Computed values

1. ScFe2Si2 [I4/mmm], (105) surface: r²SCAN surface energy 1.90 J m-2
2. α-boron suboxide: diffusion Monte Carlo on cohesion (with LDA's fixed nodes) diffusion Monte Carlo cohesive energy 6.32 eV atom⁻¹
3. BaZnBO$_3$F [P-6]: r²SCAN net spin moment 0.00 μB/atom
4. Al$_2$SiSe [I-42d]: diffusion Monte Carlo on cohesion (with LDA's fixed nodes, against r2SCAN) ΔE$_{coh}$ (DMC − DFT) 0.00 eV atom⁻¹